According to HSE, a (010) film of MgSiPAs (t_film ≈ 8 Å, surface ∥ parent {110}_tet, Sb replacing the outermost As) has an ionization energy of 5.5 eV.
At the GGA-PBEsol level, a (100) slab of MgAg₂TiS₄ in I4̄ (8.5 Å thick) shows an ionization energy of 6.1 eV.
At the r²SCAN level, a (11-20) film of K2CuCoH6 (about 11 Å thick (on the ordered crystal's own axes), with F for the outermost H) shows an ionization energy of 4.5 eV.
At the LDA level, a (100) slab of MgHg₂Se₃ in Imm2 (4.3 Å thick) shows an ionization energy of 5.8 eV.
At the r2SCAN+rVV10 level, a (010) slab of Mg₃Se₂Te in Cc (19.4 Å thick) shows an ionization energy of 6.3 eV.
At the SCAN+rVV10 level, the (010) surface of MgY2Te4 in C2/m (8.5 Å film) shows an ionization energy of 5.9 eV.
According to HSE, a (100) slab of Ba₂InO₃Cl in P4/nmm (8.4 Å thick) has an ionization energy of 5.5 eV.
According to r2SCAN+D4, the (010) surface of RbAgHgSe2 in C2/m (8.8 Å film) has an ionization energy of 4.4 eV.